DFT results

NaRa₄Bi₃O₁₂ (Im3̄m)
functional: DFT-HSE06
calculated band gap: 1.94 eV

AgPt₂S₄ (P2/m)
functional: GW (G₀W₀@r²SCAN)
calculated band gap: 0.94 eV